{"formula": "Na on Zr's site in amorphous Zr41Si11N48", "case": "mean over sites", "xc": "PBEsol on r2SCAN geometries", "remark": "not checked against measurements; a learned potential made the glass; other atoms move most in some hops; some hops don't start from their lowest state; sites were chosen for an easy hop of the host's atom", "barrier to hop into a neighbouring Zr vacancy [eV]": 0.42}
{"formula": "Zr-site Mg in amorphous Zr41Si11N48", "case": "arithmetic mean over sites", "xc": "PBEsol on r2SCAN geometries", "remark": "not checked against measurements; a learned potential made the glass; sites were chosen for an easy hop of the host's atom", "barrier to hop into a neighbouring Zr vacancy [eV]": 1.03}
{"formula": "Zr-site Sb in amorphous ZrB2", "case": "arithmetic mean over sites", "xc": "PBEsol on r2SCAN geometries", "remark": "not checked against measurements; a learned potential made the glass; sites were chosen for an easy hop of the host's atom", "barrier to hop into a neighbouring Zr vacancy [eV]": 1.00}